{"compound": "Si: silicon with 2 B and 1 N added, and 2 Si removed, in charge state −1, structure 5f5975", "method": "PBEsol", "E − E_initial [eV]": -2.07}